DFT results

Na2CuF4 in No. 14 ((010)-plane biaxial strain: +2.4%) was studied in rSCAN, where its largest atomic spin magnetic moment equals 0.758 μB.
RhCu5 in R32 was studied in optB88-vdW, where its DOS within ~0.2 eV of EF equals 0.443 states/eV per atom.
Within r²SCAN+D3(BJ), Ca3CuN2O in No. 123 (+3% [001] uniaxial strain) is found to have a DOS within ~0.2 eV of EF of 0.534 states/eV per atom, an E(ε) − E(0) of 8.552 meV atom⁻¹ and a longitudinal stress in uniaxial tension (+) or compression (−) of 5.946 GPa.
Mg2CdGeSe4 in Cm was studied in rev-vdW-DF2, where its ρ equals 5.220 g/cc, its mean nearest-neighbour distance equals 2.706 Å, its lattice constant a equals 5.588 Å, its lattice parameter b equals 5.580 Å, its cell parameter along the c axis equals 11.21 Å and its conventional-cell β equals 90.08 °.